Calculated properties

According to DFT-PBEsol, vacancy-mediated In diffusion on the Pt sublattice in Pt (space group #225) (path: the lowest for long-range travel) (remark: this method missed its lab check) has a lowest principal value of the saddle's elastic dipole less the ground state's orientation average (positive if it expands the crystal) of -1.4 eV, a middle principal value of the saddle's elastic dipole less the ground state's orientation average (positive if it expands the crystal) of 3.2 eV and a highest principal value of the saddle's elastic dipole less the ground state's orientation average (positive if it expands the crystal) of 11.5 eV.

According to HSE06 on r2SCAN geometries, a Zn atom (bonded to 4 O; 3.08 Å from the defect) at interstitial H (charge +1; as a hydroxyl; nearest metals Ga at 2.4 Å, Zn at 2.5 Å, Ga at 2.7 Å, Zn at 2.8 Å and In at 2.9 Å) in amorphous indium gallium zinc oxide with an atomic ratio of In:Ga:Zn = 1:1:2 (remark: such values missed their lab check; a learned potential made the glass) has a quadrupole coupling C_Q of ⁶⁷Zn of 21.0 MHz.